Simulation summary

Within r2SCAN, Ba2Ag5Ga5 (Amm2) is found to have a Ba 5p electron count per atom (filled states) of 6.0, a normalized first moment of the occupied Ba 5p projected density of states about E<sub>F</sub> of -14.07 eV, an Ag 4d electron count per atom (filled states) of 9.8, a normalized first moment of the occupied Ag 4d projected density of states about E<sub>F</sub> of -5.28 eV, a Ga 4s electron count per atom (filled states) of 1.2 and a normalized first moment of the occupied Ga 4s projected density of states about E<sub>F</sub> of -6.55 eV. rhombohedral strontium nitride chloride (R-3m) was studied in r2SCAN, where its N 2p electron count per atom (filled states) equals 4.9, its band center ε_2p − E<sub>VBM</sub> of occupied N states equals -0.32 eV, its Cl 3p electron count per atom (filled states) equals 5.8 and its band center ε_3p − E<sub>VBM</sub> of occupied Cl states equals -4.88 eV. Within r2SCAN+rVV10, monoclinic AuBrF<sub>6</sub> (P2<sub>1</sub>) is found to have an Au 5d electron count per atom (filled states) of 8.6, a band center ε_5d − E<sub>VBM</sub> of occupied Au states of -2.81 eV, a Br 4p electron count per atom (filled states) of 3.3, a band center ε_4p − E<sub>VBM</sub> of occupied Br states of -4.22 eV, a F 2p electron count per atom (filled states) of 5.4 and a band center ε_2p − E<sub>VBM</sub> of occupied F states of -3.47 eV. rhombohedral Ba<sub>2</sub>Sr(AsO<sub>4</sub>)<sub>2</sub> (R-3m) was studied in r2SCAN, where its O 2p electron count per atom (filled states) equals 5.1 and its band center ε_2p − E<sub>VBM</sub> of occupied O states equals -1.65 eV.